Computed values

We ran r2SCAN ΔSCF on an In atom (neighbours O at 2.05, 2.11, 2.18, 2.20, 2.26 and 2.58 Å; nearest metal Ga at 3.11 Å; 2.55 Å from the defect) at interstitial H (charge +1; as a hydroxyl; nearest metals In at 2.5 Å, In at 2.6 Å, Ga at 2.6 Å, In at 3.0 Å and In at 3.3 Å) in amorphous indium gallium oxide with an atomic In:Ga ratio of 2:1 (remark: not checked against measurements; a learned potential made the glass; without the cell's charged background, about 0.2 eV higher per unit of positive charge) and found that its EB(In 3d) − ⟨EB(In 3d, defect-free film)⟩ is 0.23 eV.

We ran HSE06 ΔSCF on r2SCAN+rVV10 geometries on a Si atom (bonded to H and 3 N) of intact adsorbed SiH(NMe2)3 on clean anatase TiO2(101) (at a coverage of 0.86/nm²) (remark: not checked against measurements; at best metastable, as a reacted form is lower) and found that its Si 2p3/2 XPS binding-energy shift relative to Si bonded to H and 3 N in SiH(NMe2)3 vapour is 1.13 eV.

We ran RPBE on a Ge dangling bond with mixed back-bonding (two Si, one Ge) near SiO2-covered relaxed Si0.75Ge0.25(001) (1.4 Å into the Si0.75Ge0.25 from interface 1, total charge 0, reaction: Ge• + H2O → Ge-OH + H) (remark: one path at one site in one model; the released atom ends up bonded, not free; more than one step, with one saddle converged; the products have a lower arrangement; not checked against measurements) and found that its ETS − EFS is 0.61 eV.

We ran HSE06 on r2SCAN+rVV10 geometries on layered hexagonal (held flat) GaN with Zn on 4.17% of the cation sites and Sn on 4.17% of the cation sites (stress-free, one quasi-random Ga44Zn2Sn2N48 cell) (remark: not checked against measurements) and found that its energy relative to the wurtzite phase is 462.8 meV per formula unit.

We ran r2SCAN with HSE06 band edges on a Sn dopant on a La site in cubic lanthanum oxide [Ia-3] (substitutional site 8a, coordination number 6 with O ligands, mean bond length at the site 2.45 Å) (remark: r2SCAN misplaces the host's 4f levels; the host's gap may be too narrow; this method missed its lab check) and found that its ε(-/+) − Ev is 3.27 eV, its Ec − ε(-/+) is 1.65 eV, its ε(3-/-) − Ev is 4.52 eV and its Ec − ε(3-/-) is 0.41 eV.

When an Os dopant on an Al site in wurtzite aluminum nitride (charge -2, spin 3/2, about C3v symmetry, nucleus: Al with 4 N at 1.83 to 1.91 Å, 3.36 Å from the atom with the most spin, mean of 3 alike) is calculated with r2SCAN on HSE06 geometries (remark: the isotropic part lacks core polarization), the isotropic component of the aluminum-27 hyperfine interaction is 5.74 MHz and the axial part b of the aluminum-27 hyperfine interaction (A∥ = A_iso + 2b) is 0.49 MHz.

When the N-Ti pair (N_i–Ti_Hf) in monoclinic hafnium oxide (total magnetic moment 0 μB for q = +3 and 1 μB for q = +2, metastable configuration at q = +3) is calculated with r2SCAN meta-GGA (remark: such values missed their lab check), the full width at half maximum of the emission band at 0 K for electron capture at charge +3 is 0.58 eV.

We ran DD-PBE0 on HSE06 geometries on the Si-B pair (Si_N–B_Si) in β-silicon nitride (charge +1, spin 1/2, on the N site with 3 Si at a mean 1.73 Å, about C1 symmetry, nucleus: Si with 1 N at 1.94 Å, 1 B at 2.17 Å and 2 Si at 2.21 Å, part of the defect and with the most spin) (remark: the isotropic part lacks core polarization) and found that its isotropic hyperfine constant a(²⁹Si) is -263 MHz and its anisotropic ²⁹Si hyperfine constant b (A∥ = a + 2b) is -60.8 MHz.

We ran harmonic transition-state theory on r2SCAN+rVV10//rev-vdW-DF2 on the reaction cyclo[CCCHCHCH]* → CHCHCHCC* on Al/Cu-terminated η2-CuAl(001) (axes b < c < a) (remark: the same calculation in rev-vdW-DF2 missed its lab check on barriers; the surface itself rearranges) and found that its log10 of the reverse rate constant in s⁻¹ at 300 °C is 9.5.

When Ba-deficient perovskite BaTiO3 with 1 Ba-site vacancy and 2 Ba-site Nd per 8 f.u. (lowest-energy config. found, stress = 0, SG P4mm) is calculated with r2SCAN+rVV10 (remark: not checked against measurements), the Δr_max(O) from the ideal site is 0.20 Å.

We ran rev-vdW-DF2 on SiHCl3 adsorbed on silicon-terminated NiSi2(111) after deposition of 15.6 at./nm² of silicon (supercell area of 1.15 nm²) (remark: this method missed its lab check on clean surfaces) and found that its energy of adsorption (negative = exothermic) is -0.34 eV and its change in E_ads with respect to the pristine surface (positive = less strongly bound) is 0.05 eV.

When a 2-atom bismuth cluster supported on monolayer PtSe2 in the 1T phase (adsorbed without reacting with the surface) is calculated with DFT (PBEsol) (remark: the same calculation in r2SCAN+rVV10 missed its lab check), the energy change on going from the flat-lying to the heaped or upright form is 0.32 eV.

We ran r2SCAN meta-GGA on a C dopant on an In site in ordered In0.25Al0.75As [P-43m] (ordered phase of the alloy) and found that its minimum C–As interatomic distance in charge state +1 is 2.11 Å, its off-centre displacement of the C atom at charge +1 is 0.03 Å, its minimum C–As interatomic distance in charge state 0 is 2.17 Å, its off-centre displacement of the C atom at charge 0 is 0.02 Å, its minimum C–As interatomic distance in charge state -1 is 2.24 Å and its off-centre displacement of the C atom at charge -1 is 0.01 Å.

We ran r2SCAN meta-GGA on Cd on Mo's site in MoP [P-6m2] (rich limits set by the pure elements or spontaneous vacancies, ignoring other compounds) (remark: not checked against measurements) and found that its heat of solution of bulk cadmium at the Mo-rich limit is 3.70 eV and its heat of solution of bulk cadmium at the P-rich limit is 2.28 eV.

We ran PBE0-D3(BJ)//ωB97X-D3(BJ) on the initial complex of TaH3Cl2 with AlH3 on the gas-phase ligand-exchange pathway to TaH4Cl + AlH2Cl (spin singlet) (remark: not checked against measurements) and found that its enthalpy change from the free reactants at 298 K is -159.9 kJ/mol.

We ran rev-vdW-DF2 on the reaction CH2CHCHCH2* → CH2CHCHCH* + H* on Hf/N-terminated HfN(100) and found that its d(C–H) at the transition state for the bond being cleaved is 1.81 Å, its magnitude of the TS imaginary frequency with the slab atoms held fixed is 746 cm-1, its transition-state net Bader charge of the adsorbate is -1.37 e and its zero-point energy correction to the forward activation energy is -0.18 eV.

We ran HSE06 ΔSCF on an O atom (bonded to 3 Al at 1.79 to 1.89 Å; 2.8 Å from the defect's centre; 2.6 Å into the amorphous Al2O3 from the interface) at an O vacancy (charge 0; 0.8 Å into the amorphous Al2O3 from the interface) in a stack of Al2O3 on cation-terminated In0.5Ga0.5As(001) (remark: atoms' shifts narrowly missed their lab check; one small model of the interface; the alloy is an ordered stand-in; atoms move off their sites) and found that its O 1s core-level shift (CLS) referenced to the same atom in the defect-free cell is 0.10 eV.

When the gas-phase silylation Ta(N(CH3)2)5 + Si2H6 → Ta(N(CH3)2)4(SiH3) + SiH3N(CH3)2 is calculated with r2SCAN-D4//ωB97X-D3(BJ) (remark: not checked against measurements), the activation enthalpy at 298 K relative to the separated reactants on the singlet surface is 98.9 kJ/mol.

When a slab model of the orthorhombic Pca21 ZrO2 (111) surface (free-standing, 6 cation layers) (c-axis polarization, 1×2 cell (92 Å²) containing 1 O vacancy and 2 Al in place of Zr, the dopants in the outermost cation plane on the P− side, with 2 OH⁻ adsorbed on P+ and 2 H⁺ on P−) is calculated with one-shot HSE06 on r2SCAN+rVV10 orbitals and geometries (remark: not checked against measurements; includes a lasting rearrangement of the host; sensitive to the arrangement of H; the k-mesh can miss a band edge), the surface ionization energy at the positive end of the polarization is 7.25 eV, the ionisation energy I of the surface with negative bound charge is 7.11 eV, the electron affinity χ of the positively poled surface is 1.87 eV, the electron affinity (negative polarization face) is 1.74 eV and the calculated bandgap energy (counting any surface states) is 5.37 eV.

We ran r2SCAN meta-GGA on the Y-W pair (Y_Zr–W_Hf) in ordered Hf0.5Zr0.5O2 [Pc] (polar o-phase, (001) planes stacked Hf/Zr/Hf/Zr, q = +1) and found that its Bader charge of one O atom 3.8 Å from the defect center (higher value of the 2 types at that distance) is -1.23 e and its q_Bader(O) for one atom 4.1 Å from the defect center is -1.34 e.

When one Nb atom on free-standing monolayer 1H-WS2 with two neighbouring S vacancies in the upper face is calculated with rev-vdW-DF2 on r2SCAN+rVV10 geometries (remark: the same calculation in r2SCAN+rVV10 missed its lab check), the E_ads at the most favorable site, referenced to the isolated atom, positive for binding is 6.22 eV, the ΔETS for atom permeation, referenced to the gas-phase atom is -2.16 eV, the energy at the most stable site relative to an adatom on the pristine sheet is -3.80 eV and the energy difference between the penetration transition state and an adatom on the pristine sheet, positive if the transition state is higher is 0.26 eV.

We ran rev-vdW-DF2 on SiCH3 on the Ni/Si-terminated NiSi(010) surface (b < a < c setting) (remark: this method missed its lab check) and found that its formation energy taking CH4(g), SiH4(g) and H2(g) as reference states is -0.74 eV.

We ran DFT (PBEsol) on cation-codoped polar orthorhombic HfO2 containing Ca (3.12% of cation sites) and Mo (3.12% of cation sites) (σ = 0, single SQS configuration, Hf30CaMoO64) (remark: not checked against measurements) and found that its BH is 204 GPa and its GH is 107 GPa.

When W substituting for Si at the (211) twin boundary in C11b MoSi2 (one solute atom per 0.85 nm²) is calculated with DFT (PBEsol) (remark: not checked against measurements), the impurity segregation energy at the most favourable site with respect to a substitutional lattice site in bulk MoSi2 (negative = exothermic) is -2.83 eV.